DFT results

Crystal & Symmetry & Method & Magnetization M [μB per atom] \\
\hline
HfMn2Pt5 & I4/mmm & DFT (r2SCAN) & 0.00 \\
rhombohedral Ca$_3$NiCl$_8$ & R$\bar{3}$m & r²SCAN+U+rVV10 & 0.00 \\
monoclinic CsNpGeI$_6$ & C2 & r²SCAN+rVV10 & 0.44 \\
orthorhombic RbAuPuSe$_3$ & Cmcm & r²SCAN+rVV10 & 0.00 \\
triclinic RbCaFe$_2$I$_8$ & P1 & r²SCAN+U+rVV10 & 0.00 \\
orthorhombic CrPd$_5$Au$_6$ & Immm & DFT (r2SCAN) & 0.00 \\
Fr2EuAgBr6 & Fm-3m & r²SCAN+rVV10 & 0.60 \\
hexagonal MnNiAs & P$\bar{6}$2m & DFT (r2SCAN) & 0.00 \\
triclinic MnP$_2$O$_7$ & P$\bar{1}$ & r²SCAN+U & 0.30 \\
trigonal Fe$_2$Co & P$\bar{3}$m1 & DFT (r2SCAN) & 2.43 \\
tetragonal Hf$_2$VNi & P4/mmm & DFT (r2SCAN) & 0.00 \\
monoclinic Li$_3$Fe$_3$CrO$_8$ & C2/m & r²SCAN+U & 0.20 \\
TlMgFe2Cl8 & P-1 & r²SCAN+U+rVV10 & 0.75 \\
monoclinic V$_4$MnAl & C2/m & DFT (r2SCAN) & 0.00 \\
hexagonal Ce$_3$AlTiS$_7$ & P6$_3$ & DFT (r2SCAN) & 0.42 \\
Ti2AgAu & Pmma & DFT (r2SCAN) & 0.00 \\
BaVSi2O7 & Cmcm & r²SCAN+U & 0.00 \\
Rb2AcNpSe4 & P2/m & r²SCAN+rVV10 & 0.50 \\
monoclinic RbCuPuTe$_2$Se & P2$_1$/m & r²SCAN+rVV10 & 0.00 \\
orthorhombic CoRuO$_4$ & Pnc2 & r²SCAN+U & 0.00 \\
tetragonal La$_2$NiPdN & P4/mmm & DFT (r2SCAN) & 0.08 \\
tetragonal BaCa$_2$LaCo & P4/mmm & DFT (r2SCAN) & 0.13 \\
Rb2WBr5Cl & Fmm2 & r²SCAN+U+rVV10 & 0.00 \\
CsKPuBr6 & P-31c & r²SCAN+rVV10 & 0.44 \\
trigonal Cr$_2$RhTe$_6$ & P$\bar{3}$1m & r²SCAN+rVV10 & 0.00 \\
hexagonal AmMg$_3$P$_3$ & P6$_3$/mmc & DFT (r2SCAN) & 0.00 \\
triclinic Sr$_3$Co$_3$N$_5$ & P$\bar{1}$ & DFT (r2SCAN) & 0.00 \\
trigonal Pa$_2$H$_2$SeS & P$\bar{3}$m1 & DFT (r2SCAN) & 0.00 \\
hexagonal KNiCl$_3$ & P6$_3$/mmc & r²SCAN+U & 0.00 \\
monoclinic Ba$_3$U$_2$PuO$_9$ & C2/m & r²SCAN+U & 0.53 \\
hexagonal Y$_{10}$In$_3$Sn$_3$ & P$\bar{6}$2m & DFT (r2SCAN) & 0.04 \\
hexagonal RaMnS$_3$ & P6$_3$/mmc & DFT (r2SCAN) & 0.00 \\